Ba2SrPbPt2O6 (Cm, monoclinic), (010) biaxial strain, ε_∥ = +1.6%, ε_⊥ = 0
functional: PBEsol
energy relative to the unstrained cell: 5.457 meV/atom
mean in-plane stress, positive in tension: 3.198 GPa